| crystal | system | theory | remark | transition-state energy (relative to the separated reactants) [eV] | activation barrier (from the adsorbed state) [eV] | shift of the transition-state energy by the inhibitor (inhibited less uninhibited surface, each at its best site) [eV] |
|---|---|---|---|---|---|---|
| OH-terminated amorphous SiO2 (4.1 OH nm⁻²) | reaction O-H* + MoCl5 → O-MoCl4* + HCl at a full inhibitor layer of trimethoxy(phenyl)silane (bound by SiPh(OMe)3 + H* → SiC8H11O2* + CH4O; 2.1 per nm²), cell footprint 1.45 nm² | HSE06-D3(BJ)//r2SCAN+rVV10 | not checked against measurements; an unconfirmed saddle; one patch of a glass that a learned potential made; the slab has a lower form | 0.14 | 0.95 | 0.65 |